{"compound": "Mg(0001)/Ti-ended Ti2AlN(0001) interface", "method": "r2SCAN+rVV10", "interfacial work of separation [J/m2]": 2.67, "interfacial work of adhesion (bounded above by 2γ of the metal) [J/m2]": 1.33, "angle of contact [degrees]": 0, "interface distance d_int [Å]": 2.56}
{"compound": "Pmmn Ag3Sn(001) on R-3m SrSn2As2(0001)", "method": "r2SCAN+rVV10", "interfacial work of separation [J/m2]": 0.66, "d_min (film–substrate) [Å]": 2.86, "contact potential difference (CPD) [eV]": 0.71}
{"compound": "Pnma BaCO3(100) on R-3m RbLuSe2(10-14)", "method": "r2SCAN+rVV10", "interfacial work of separation [J/m2]": 0.68, "d_min (film–substrate) [Å]": 2.22, "interface dipole (ID) [eV]": -0.82}
{"compound": "rhombohedral Bi2GeTe4(0001)/fluorite CaF2(111) interface", "method": "r2SCAN+rVV10", "interfacial work of separation [J/m2]": 0.21, "d_min (film–substrate) [Å]": 3.20, "interface dipole (ID) [eV]": 0.16}
{"compound": "C2/m Ni3Sn4(100) on P6/mmm LaZn5(10-10)", "method": "r2SCAN+rVV10", "interfacial work of separation [J/m2]": 2.94, "d_min (film–substrate) [Å]": 2.46, "contact potential difference (CPD) [eV]": 1.17}
{"compound": "Chevrel-phase Mo3Te4(10-11)/cubic BAs(110) interface", "method": "r2SCAN+rVV10", "remark": "this method failed a lab check: work of separation", "interfacial work of separation [J/m2]": 0.65}
{"compound": "cubic TaN(100)/tetragonal CoPt(001) interface", "method": "r2SCAN+rVV10", "interfacial work of separation [J/m2]": 3.53, "d_min (film–substrate) [Å]": 2.60, "contact potential difference (CPD) [eV]": -1.37}
{"compound": "F-43m InSb(111)A on Fddd RuAl2(001)", "method": "r2SCAN+rVV10", "interfacial work of separation [J/m2]": 1.91, "d_min (film–substrate) [Å]": 2.62}